First-principles data

With DFT (r2SCAN), we obtain for intermetallic Mg4Pd2Cu (R-3m) a shear modulus μ of 25.1 GPa, a Young's modulus E of 67.8 GPa, a Poisson ratio of 0.35, a density of 5.08 g/cc, a bulk modulus of 74.2 GPa and a universal anisotropy index A^U of 0.19. With DFT (r2SCAN), we obtain for AgZnCr4Se8 (silver zinc chromium selenide) (F-43m) a shear modulus μ of 21.6 GPa, a Young's modulus E of 59.2 GPa, a Poisson ratio of 0.37, a density of 5.64 g/cc, a bulk modulus of 74.6 GPa and a universal anisotropy index A^U of 0.09. Calculations on Pt5P2 (platinum phosphide) (C2/c) with DFT (r2SCAN) yield a shear modulus μ of 64.9 GPa, a Young's modulus E of 177 GPa, a Poisson ratio of 0.36, a density of 15.9 g/cc, a bulk modulus of 214 GPa and a universal anisotropy index A^U of 0.20. Calculations on intermetallic Mn2CuZn6 (P6/mmm) with DFT (r2SCAN) yield a shear modulus μ of 51.5 GPa, a Young's modulus E of 132 GPa, a Poisson ratio of 0.28, a density of 7.52 g/cc, a bulk modulus of 100 GPa and a universal anisotropy index A^U of 0.32. Calculations on AlCrO3 (aluminum chromium oxide) (R-3) with r²SCAN+U yield a shear modulus μ of 141 GPa, a Young's modulus E of 355 GPa, a Poisson ratio of 0.26, a density of 4.62 g/cc, a bulk modulus of 244 GPa and a universal anisotropy index A^U of 0.24. With DFT (r2SCAN), we obtain for La3Ge3Si (Imm2) a shear modulus μ of 44.9 GPa, a Young's modulus E of 112 GPa, a Poisson ratio of 0.24, a density of 6.24 g/cc, a bulk modulus of 72.6 GPa and a universal anisotropy index A^U of 0.67. Calculations on Ba3V2O7 (barium vanadium oxide) (I4/mmm) with r²SCAN+U yield a shear modulus μ of 60.6 GPa, a Young's modulus E of 155 GPa, a Poisson ratio of 0.28, a density of 6.17 g/cc, a bulk modulus of 116 GPa and a universal anisotropy index A^U of 0.60. Calculations on LiSrMoF6 (lithium strontium molybdenum fluoride) (P312) with r²SCAN+U yield a shear modulus μ of 21.4 GPa, a Young's modulus E of 57.2 GPa, a Poisson ratio of 0.33, a density of 3.89 g/cc, a bulk modulus of 57.8 GPa and a universal anisotropy index A^U of 1.7. Calculations on CaMg(SO4)2 (P-3m1) with DFT (r2SCAN) yield a shear modulus μ of 41.5 GPa, a Young's modulus E of 107 GPa, a Poisson ratio of 0.28, a density of 2.87 g/cc, a bulk modulus of 78.6 GPa and a universal anisotropy index A^U of 1.1. With DFT (r2SCAN), we obtain for LaZn3As3 (R-3) a shear modulus μ of 35.9 GPa, a Young's modulus E of 90.6 GPa, a Poisson ratio of 0.26, a density of 5.85 g/cc, a bulk modulus of 63.0 GPa and a universal anisotropy index A^U of 0.43. Calculations on rhombohedral LaWN3 with DFT (r2SCAN) yield a shear modulus μ of 57.1 GPa, a Young's modulus E of 155 GPa, a Poisson ratio of 0.36, a density of 9.34 g/cc, a bulk modulus of 179 GPa and a universal anisotropy index A^U of 5.8. With DFT (r2SCAN), we obtain for intermetallic WCr5 (Cmmm) a shear modulus μ of 125 GPa, a Young's modulus E of 290 GPa, a Poisson ratio of 0.16, a density of 9.27 g/cc, a bulk modulus of 142 GPa and a universal anisotropy index A^U of 0.18. Calculations on intermetallic SrZnGa2Al (I-4m2) with DFT (r2SCAN) yield a shear modulus μ of 50.2 GPa, a Young's modulus E of 119 GPa, a Poisson ratio of 0.18, a density of 5.20 g/cc, a bulk modulus of 62.0 GPa and a universal anisotropy index A^U of 0.12. With DFT (r2SCAN), we obtain for LaPt2SnSi (P4/nmm) a shear modulus μ of 40.1 GPa, a Young's modulus E of 109 GPa, a Poisson ratio of 0.36, a density of 11 g/cc, a bulk modulus of 131 GPa and a universal anisotropy index A^U of 0.76. Calculations on CaPdPtSi2 (I-4m2) with DFT (r2SCAN) yield a shear modulus μ of 43.8 GPa, a Young's modulus E of 117 GPa, a Poisson ratio of 0.34, a density of 7.61 g/cc, a bulk modulus of 121 GPa and a universal anisotropy index A^U of 1.4. Calculations on intermetallic NdAuSn (P6_3mc) with DFT (r2SCAN) yield a shear modulus μ of 43.7 GPa, a Young's modulus E of 111 GPa, a Poisson ratio of 0.27, a density of 10.2 g/cc, a bulk modulus of 79.6 GPa and a universal anisotropy index A^U of 0.27. Calculations on intermetallic LaY2Ga (P4/mmm) with DFT (r2SCAN) yield a shear modulus μ of 29.6 GPa, a Young's modulus E of 72.8 GPa, a Poisson ratio of 0.23, a density of 5.54 g/cc, a bulk modulus of 44.6 GPa and a universal anisotropy index A^U of 0.99. Calculations on BaAg2ZnSn (Imm2) with DFT (r2SCAN) yield a shear modulus μ of 19.4 GPa, a Young's modulus E of 51.9 GPa, a Poisson ratio of 0.34, a density of 7.17 g/cc, a bulk modulus of 53.4 GPa and a universal anisotropy index A^U of 1.3. With DFT (r2SCAN), we obtain for Ti2BC (Cmcm) a shear modulus μ of 175 GPa, a Young's modulus E of 416 GPa, a Poisson ratio of 0.19, a density of 4.68 g/cc, a bulk modulus of 226 GPa and a universal anisotropy index A^U of 0.12. With DFT (r2SCAN), we obtain for MgSnMoO6 (magnesium tin molybdenum oxide) (P4_2nm) a shear modulus μ of 85.6 GPa, a Young's modulus E of 220 GPa, a Poisson ratio of 0.29, a density of 5.45 g/cc, a bulk modulus of 171 GPa and a universal anisotropy index A^U of 1.6. With DFT (r2SCAN), we obtain for intermetallic Pt8Ag (P-31m) a shear modulus μ of 65.4 GPa, a Young's modulus E of 180 GPa, a Poisson ratio of 0.38, a density of 19.9 g/cc, a bulk modulus of 250 GPa and a universal anisotropy index A^U of 0.49. With DFT (r2SCAN), we obtain for Zr6SnBi2 (P-62m) a shear modulus μ of 44.5 GPa, a Young's modulus E of 117 GPa, a Poisson ratio of 0.32, a density of 8.43 g/cc, a bulk modulus of 107 GPa and a universal anisotropy index A^U of 0.09. With DFT (r2SCAN), we obtain for Cs2SrV4O12 (cesium strontium vanadium oxide) (P4/mmm) a shear modulus μ of 24.9 GPa, a Young's modulus E of 64.6 GPa, a Poisson ratio of 0.30, a density of 3.53 g/cc, a bulk modulus of 52.7 GPa and a universal anisotropy index A^U of 0.13. With r²SCAN+rVV10, we obtain for SrLaY2Se4 (strontium lanthanum yttrium selenide) (P2/m) a shear modulus μ of 41.1 GPa, a Young's modulus E of 104 GPa, a Poisson ratio of 0.26, a density of 5.74 g/cc, a bulk modulus of 73.0 GPa and a universal anisotropy index A^U of 1.9. With DFT (r2SCAN), we obtain for intermetallic MgIr4 (I4/m) a shear modulus μ of 155 GPa, a Young's modulus E of 390 GPa, a Poisson ratio of 0.26, a density of 18.3 g/cc, a bulk modulus of 267 GPa and a universal anisotropy index A^U of 0.30. Calculations on TaNb12Sb3 (tantalum niobium antimonide) (Pmmm) with DFT (r2SCAN) yield a shear modulus μ of 86.3 GPa, a Young's modulus E of 223 GPa, a Poisson ratio of 0.29, a density of 9.36 g/cc, a bulk modulus of 179 GPa and a universal anisotropy index A^U of 0.14. Calculations on Mn2AlCr3S8 (manganese aluminum chromium sulfide) (R-3m) with DFT (r2SCAN) yield a shear modulus μ of 38.5 GPa, a Young's modulus E of 101 GPa, a Poisson ratio of 0.31, a density of 3.53 g/cc, a bulk modulus of 89.0 GPa and a universal anisotropy index A^U of 0.38. With DFT (r2SCAN), we obtain for Sc3HfRh4 (R-3m) a shear modulus μ of 26.8 GPa, a Young's modulus E of 76.1 GPa, a Poisson ratio of 0.42, a density of 8.97 g/cc, a bulk modulus of 159 GPa and a universal anisotropy index A^U of 7.0. Calculations on La2NiCoO6 (lanthanum nickel cobalt oxide) (R-3) with r²SCAN+U yield a shear modulus μ of 76.2 GPa, a Young's modulus E of 200 GPa, a Poisson ratio of 0.31, a density of 7.12 g/cc, a bulk modulus of 176 GPa and a universal anisotropy index A^U of 0.12. With DFT (r2SCAN), we obtain for MgSc8S4 (magnesium scandium sulfide) (I4/m) a shear modulus μ of 38.7 GPa, a Young's modulus E of 98.3 GPa, a Poisson ratio of 0.27, a density of 3.11 g/cc, a bulk modulus of 70.9 GPa and a universal anisotropy index A^U of 1.2. Calculations on Fe2Ni5Ga (Fmmm) with DFT (r2SCAN) yield a shear modulus μ of 83.9 GPa, a Young's modulus E of 220 GPa, a Poisson ratio of 0.31, a density of 8.82 g/cc, a bulk modulus of 196 GPa and a universal anisotropy index A^U of 1.2. Calculations on Nb2Rh6B (Fm-3m) with DFT (r2SCAN) yield a shear modulus μ of 109 GPa, a Young's modulus E of 288 GPa, a Poisson ratio of 0.32, a density of 10.9 g/cc, a bulk modulus of 267 GPa and a universal anisotropy index A^U of 0.01.